r2SCAN run on (100) AsDyORu surface (space group P4/nmm), 4.0 Å thick layer finished: γ_surf = 1.40 J/m^2
SevenNet-l3i5 (machine-learned potential) run on SrCu2As2 (space group P4/nmm), (100) surface, 8.5 Å film finished: γ_surf = 0.55 J/m^2
r2SCAN run on (11-20) LaNO2Sc2 surface (space group P-3m1), 4.8 Å thick layer finished: γ_surf = 1.98 J/m^2
r²SCAN+SOC run on (11-20) I2KTl surface (space group R-3m), 9.8 Å thick layer (remark: doubtful: it includes the strain energy of another functional's geometry) finished: γ_surf = 0.17 J/m^2
MACE-MPA-0 (machine-learned potential) run on (10-10) CdGa2HfO6 surface (space group P-3m1), 11.9 Å thick layer finished: γ_surf = 0.30 J/m^2
r2SCAN run on (110) Nb8W surface (space group I4/mmm), 13.8 Å thick layer finished: γ_surf = 2.24 J/m^2
PBEsol run on (11-20) Co2Rh3Ru surface (space group P3m1), 6.6 Å thick layer finished: γ_surf = 2.95 J/m^2
PET-OMAD-S (machine-learned potential) run on (10-11) Ca4Se3 surface (space group R-3m), 10.6 Å thick layer (remark: doubtful: the cells may differ in a second way, such as a distortion that only some of them made, so their differences needn't come from the stated change) finished: γ_surf = 0.83 J/m^2